Computed values

With DFT-r2SCAN, we obtain for NbRuC in P3m1 an enthalpy of formation of -0.13 eV/atom.